## ordered Sc$_{0.75}$In$_{0.25}$N (I4/mmm), ε_[001] = -2%, uniaxial
PBEsol on HSE06 bands + SOC results
electron mobility at 300 K (mean over directions): 379.2 cm²/(V s)
electron mobility at 300 K (along the stress): 86.34 cm²/(V s)
electron mobility at 300 K (across the stress, on average): 525.7 cm²/(V s)
hole mobility at 300 K (mean over directions): 151.0 cm²/(V s)
hole mobility at 300 K (along the stress): 4.151 cm²/(V s)
hole mobility at 300 K (across the stress, on average): 224.4 cm²/(V s)

## LiRhS$_{2}$ (P$\bar{3}$m1)
r²SCAN+D3(BJ) results
static permittivity: 16.3